gas-phase dissociative ionization e⁻ + SnHEt2 → SnHEt⁺ + C2H5 + 2 e⁻ / B2GP-PLYP-D3(BJ)//ωB97X-D3(BJ) (remark: not checked against measurements) / reaction threshold energy from thermochemistry at 0 K 9.33 eV
the gas-phase dissociative ionization e⁻ + SnMe3(NH2) → SnMe2(NH2)⁺ + CH3 + 2 e⁻ / ωB97M-V//ωB97X-D3(BJ) (remark: not checked against measurements) / reaction threshold energy from thermochemistry at 0 K 9.06 eV
the gas-phase ion-pair formation e⁻ + RhBr(CO)3 → Rh(CO)3⁺ + Br⁻ + e⁻ / PBE0-D3(BJ)//ωB97X-D3(BJ) (remark: not checked against measurements) / reaction threshold energy from thermochemistry at 0 K 7.44 eV
the gas-phase ion-pair formation e⁻ + IrOBr → IrBr⁺ + O⁻ + e⁻ / r2SCAN-D4//ωB97X-D3(BJ) (remark: not checked against measurements) / reaction threshold energy from thermochemistry at 0 K 12.76 eV